Computed values

1. B substituting for C close to the interface of SiO2 with the polar 4H-SiC surfaces, within the 4H-SiC layer, 1.3 Å from its Si-polar (0001) face adjoining SiO2 at interface 1, site bonded to 4 Si: TASK (remark: one site in one model; the same calculation in HSE06 missed its lab check) position of the 0/-1 charge transition level relative to the valence-band maximum of 4H-SiC 0.45 eV